{"formula": "Tb3NS3", "sg": "Pnma", "xc": "HSE06", "remark": "4f moments left out", "magnetic moment [μB per atom]": 0.00}
{"formula": "rubidium iron titanium fluoride (Rb16Fe15TiF48)", "sg": "I4/mmm", "xc": "r²SCAN+U", "magnetic moment [μB per atom]": 0.03}
{"formula": "lanthanum niobium vanadium oxide (La8NbV7O32)", "sg": "P1", "xc": "HSE06", "magnetic moment [μB per atom]": 0.00}
{"formula": "Ta-V compound Ta7V6", "sg": "R-3m", "xc": "r2SCAN", "magnetic moment [μB per atom]": 0.00}
{"formula": "magnesium titanium tin oxide (Mg16TiSn15O48)", "sg": "R3", "xc": "r²SCANh", "magnetic moment [μB per atom]": 0.00}
{"formula": "yttrium carbide (Y3C2)", "sg": "P-3m1", "xc": "vdW-DF3-opt2", "magnetic moment [μB per atom]": 0.00}
{"formula": "Y17Zr6TiO36", "sg": "P1", "xc": "r2SCAN", "remark": "the magnetic order is undecided", "magnetic moment [μB per atom]": 0.02}
{"formula": "HfMn7Li16Te8O48", "sg": "R3", "xc": "r²SCAN+U", "magnetic moment [μB per atom]": 0.26}